Computed values

Within hybrid DFT (HSE06), oxygen vacancy point defect in non-crystalline InGaZnO4 (1 In, 1 Ga and 1 Zn in the first coordination shell of the O site, averaged over 8 sites) (remark: a learned potential made the glass; probably too shallow; leaves out levels buried in the valence band; some of its traps are shallow in r2SCAN, and may ionise in a larger cell) is found to have an E_KS − E_CBM for the filled defect level, q = 0 of -1.33 eV.